Computed values

Q: What does LDA give for a neutral Sc vacancy (4-fold site) in Sc4GeO8 in C2/m (26-atom cell)?
A: The net spin magnetisation per cell is 1 μB and the highest spin moment of any atom is 0.663 μB.

Q: What does PBEsol give for neutral hydrogen in an interstitial position in cesium sodium lead fluoride CsNaPbF6 in No. 149 (27 atoms per supercell)?
A: The net spin magnetisation per cell is 1 μB and the highest spin moment of any atom is 0.175 μB.

Q: What does HSE12s give for a neutral ruthenium-on-aluminum antisite (next to 4 Rh and 4 Ru) in Ru2Rh3CoAl6 intermetallic in No. 139 (24 atoms per supercell) (remark: doubtful)?
A: The net spin magnetisation per cell is 5.316 μB.

Q: What does optB86b-vdW give for a bismuth dopant on a selenium site (site 2 of 4) in SiSe2 in No. 14 (1 out of 16)?
A: The net spin magnetisation per cell is 1 μB and the highest spin moment of any atom is 0.474 μB.